DFT results

| crystal | symmetry | case | method | remark | result |
|---|---|---|---|---|---|
| threefold-coordinated Ge atom with one dangling bond and three Ge neighbours, near the interface between GeO2 and Ge(001) | - | 1.5 Å into the Ge from interface 2, total charge 0, reaction: Ge• + HF → Ge-F + H | DFT-r2SCAN | one path at one site in one model; the released atom ends up bonded, not free; the reactants have a lower arrangement; not checked against measurements | ΔE_rxn 0.55 eV |
| amorphous 1:3:2 indium-gallium-zinc oxide | - | H atom (neighbours Ga at 1.72 Å (which has 3 O), Zn at 1.77 Å (3 O); nearest O at 2.84 and 2.98 Å) at an O vacancy holding one H (charge +1; as H on metal; the missing O was bonded to 2 Ga and 1 Zn; nearest metals Ga at 1.9 Å, Zn at 1.9 Å, Ga at 2.4 Å, Ga at 3.7 Å and Zn at 3.9 Å) | LAK on r2SCAN geometries | such values missed their lab check, which had only other elements; a learned potential made the glass | ²H quadrupole coupling C_Q (eQV_zz/h) 0.064 MHz; ηQ 0.33 |
| layered hexagonal Al0.75Sc0.25N doped with 16.7 cat% La, held flat | - | in-plane lattice fixed to that of wurtzite (0001) at +2% biaxial strain, one Al28Sc12La8N48 special quasirandom structure | r2SCAN+rVV10 | - | unit-cell volume per cation site 24.21 Å³; c/a 1.384; mean in-plane stress (tensile positive) -9.9 GPa |
| Sc/F co-doped SrTiO3 perovskite (1 Sc replacing Ti and 1 F replacing O per 8 f.u.) | - | most stable configuration found, fully relaxed, monoclinic Cm, pseudocubic a ≤ b ≤ c | r2SCAN+rVV10 | not checked against measurements; the cell is polar, so this may be a frozen ferroelectric's response; omits the quantum motion that keeps real SrTiO3 non-polar; includes local shifts around the defects | point-charge polarization with formal ionic charges 11.5 μC/cm² |
| c-silicon | - | aluminum–iron complex (Al_Si–Fe_i), charge +1, spin 2, about Cs symmetry, nucleus: Si with 4 Si at 2.36 to 2.40 Å and 1 Fe at 2.90 Å, 2.9 Å from the atom with the most spin, mean of 2 alike | DD-PBE0 on HSE06 geometries | - | integrated spin magnetization in the atom's Voronoi volume 0.008 electrons |
| YAG (Y3Al5O12) | Ia-3d | interstitial Na | DFT-HSE06 | this charge state isn't settled | r_min(Na–O), charge state q = -1 2.10 Å |
| cleavage of the RuH(CO)2–H bond in gas-phase RuH2(CO)2 | - | - | B2GP-PLYP-D3(BJ)//ωB97X-D3(BJ) | not checked against measurements | ΔE_diss(0 K) 2.93 eV |
| gaseous HfBr⁺ | - | singlet, cation of: hafnium monobromide | PBE0-D3(BJ)//ωB97X-D3(BJ) | - | singlet–triplet splitting ΔEST (triplet minus singlet, no ZPE) 0.13 eV |
| bare C54-TiSi2(001) | - | O atom (bonded to 2 H, and to Ti of the surface) of intact adsorbed H2O, coverage 0.64 per nm² | PBEsol ΔSCF on r2SCAN+rVV10 geometries | not checked against measurements; the thin slab distorts; the surface is metastable, as it has a lower form | ΔEB(O 1s) relative to O bound to 2 H in H2O(g), with the adsorbate-free work function φ added to the Fermi-referenced EB -1.90 eV |
| antipolar orthorhombic (Pbca) ZrO2 with Y on 6.25% of the cation sites and compensating vacancies on 1.56% of the O sites | - | clamped to the polar phase's (001) plane at +3% biaxial strain, in its own lowest orientation, one quasi-random Zr30Y2O63 cell | HSE06 on r2SCAN+rVV10 geometries | not checked against measurements | total energy relative to the ferroelectric orthorhombic (Pca2_1) film -8.7 meV per formula unit |
| gas-phase reaction ZnMeBr → ZnMe + Br | - | - | ωB97M-V//PBE0-D3(BJ) in PySCF | - | BDE_298 396.5 kJ mol⁻¹ |
| c-boron nitride | - | interstitial hydrogen, [defect] = 1×10²⁰ cm⁻³, q = +1, ignoring scattering from mobile carriers | HSE06 (partly with r2SCAN force constants) + T-matrix and Boltzmann transport | the same calculation in r2SCAN missed its lab check on dopants that give free carriers; the defect's scattering is probably a little low; from a small supercell, whose images affect the defect strongly; rough, as an atom is too loosely held to be harmonic | phonon thermal conductivity degradation (T = 300 K) 47 %; thermal resistivity increment ΔW (300 K) 0.96 m K/kW |
| monoclinic ZrO2(010) between TiN(001) electrodes with 5.5 more O per nm² | - | N atom (bonded to 1 N at 1.37 Å and 3 Ti at 2.06 to 2.08 Å; bonded to the added N; in the electrode's outer plane) at interstitial N (0.7 Å outside the electrode's outer plane) in a stack | DFT-r2SCAN | one small model of the interface; includes a wider rearrangement of the stack | ground-state QTAIM charge of N -1.00 e |
| bare diamond(100), with symmetric dimers (2×1) | - | surface C atom (bonded to 4 C; 1.5 Å below the surface's top heavy atom; one of 8 alike) | HSE06 ΔSCF on r2SCAN+rVV10 geometries | - | binding energy Eb of the carbon 1s level with respect to the vacuum level on a scale anchored to one measured peak 291.31 eV |
| pristine Cu(111) | - | reaction CoCp2 → C10H9Co* + H* (by C-H scission; CoCp2 = bis(cyclopentadienyl)cobalt) at a full inhibitor layer of butanethiol (bound by BuSH → C4H9S* + ½ H2; 6.1 per nm²), less one molecule per cell,, in-plane cell area 1.48 nm², pressure of the gas 10 Pa | transition-state theory on r2SCAN+rVV10 | not checked against measurements; with estimated vibrations | Arrhenius activation energy of the reaction from the adsorbed state at 250 °C 2.04 eV; log10(A / s⁻¹) for the reaction from the adsorbed state at 250 °C 11.2; log10 of the rate constant from the adsorbed state in s⁻¹ at 250 °C -8.4; log10 kr (reverse reaction, kr in s⁻¹) at 250 °C 7.3; decadic logarithm of the reaction probability per incident molecule at 250 °C -20.1 |
| unsupported ultrathin film of alpha-phase Al2O3 (corundum, R-3c) consisting of 8 cation layers parallel to (0001) | - | indexed with a = 4.8 Å, b = 4.8 Å, c = 13.0 Å, clean slab biaxially strained by +2% | r2SCAN+rVV10 | not checked against measurements; the k-mesh can miss a band edge | mean IE of the two faces 6.97 eV; χ (mean of both faces) 1.35 eV; theoretical bandgap energy (counting any surface states) 5.63 eV |
| HF2⁻ attack on a GeH(SiH3)(OH)-SiH3 cluster representing SiGe with Ge–Si bond rupture in aqueous medium | - | direct reaction in 1 M etchant without forming an adduct, 3 extra explicit solvent waters | ωB97M-V/SMD//B3LYP-D4 | this method missed its lab check; ωB97M-V's barriers for Ge and SiGe are far above those from measured etch rates | largest free energy barrier at 25 °C measured from the reactants or any preceding minimum 139.2 kJ mol⁻¹; base-10 logarithm of the per-bond Eyring rate in s⁻¹ at 25 °C and an etchant concentration of 1 mol L⁻¹ -11.6; decimal logarithm of the second-order Eyring rate coefficient per bond in dm³ mol⁻¹ s⁻¹ at 25 °C and infinite dilution -11.6 |
| the gas-phase abstraction WOCl4 + CH3 → WOCl3 + CH3Cl | - | - | ωB97M-V//ωB97X-D3(BJ) | - | Eckart κ(T) for the highest transition state at T = 100 °C 1.1; Eckart κ(T) for the highest transition state at T = 200 °C 1.1; Eckart κ(T) for the highest transition state at T = 300 °C 1; Eckart κ(T) for the highest transition state at T = 400 °C 1 |
| bare Mo(110) surface | - | surface Mo atom (bonded to 10 Mo, and to 3 C of the adsorbate; level with the adsorbate-free surface's top heavy atom) beside intact adsorbed aniline, at a coverage of 0.89/nm² | r2SCAN+rVV10 | - | smallest bond length d(Mo–Mo) 2.70 Å; largest bond length d(Mo–Mo) 3.17 Å; smallest r(Mo–C) to the adsorbed species 2.20 Å; longest surface–adsorbate Mo–C bond 2.54 Å |
| Ir(111) with 1.0 O per nm² on its terrace | - | etch step *IrO2 + *O → IrO3(g) (the Ir is an adatom, and takes O from the terrace), 1.02 nm² cell | r2SCAN+rVV10 | the open-shell product is less sure | zero-point correction to the reaction energy to the separated products -0.04 eV |
| gas-phase reaction WOF4(PH3) → WOF4 + PH3 | - | - | r2SCAN-D4//PBE0-D3(BJ) | this method missed its lab check | BDE_298 42.5 kJ mol⁻¹ |
| amorphous ZrO2 | - | one Ar atom, at one cell's lowest site, centred 2.31 Å from the nearest atom of the undisturbed glass, closest contact Ar to O 2.50 Å | PBE0-D3(BJ) on r2SCAN+rVV10 geometries | not checked against measurements; a learned potential made the glass; bonds of the glass change | dissolution energy (referenced to the free gas, negative if favorable) 1.28 eV |
| NH3-aided breaking of the Si-Si bond by H2O under aqueous conditions in silicon modeled as the cluster Si(OH)3-SiH3 | - | 3 extra explicit H2O, [etchant] = 1 M, associative pathway | ωB97M-V/SMD//B3LYP-D4 | this method missed its lab check | reactant complex (RC) electronic energy relative to infinitely separated reactants -47.0 kJ mol⁻¹; electronic energy of TS1 (Si–O bond formation) relative to the isolated reactants -8.8 kJ mol⁻¹; electronic energy of the first intermediate (adduct) relative to the separated reactants -36.9 kJ mol⁻¹; relative electronic energy of TS2 (Si–Si scission, separated reactants = 0) -19.3 kJ mol⁻¹; relative electronic energy of the second intermediate (bond cleaved, new group at the center, separated reactants set to zero) -47.5 kJ mol⁻¹; relative electronic energy of TS3 (H transfer, separated reactants set to zero) -35.6 kJ mol⁻¹ |
| aluminum nitride | P63mc | WZ, (11-20)[0001] shear loading, other σij = 0 | DFT-PBEsol | the same calculation in r2SCAN missed its lab check; in r2SCAN an instability sets in before the peak | theoretical strength in shear τth (first local maximum of the Cauchy stress) 24.2 GPa |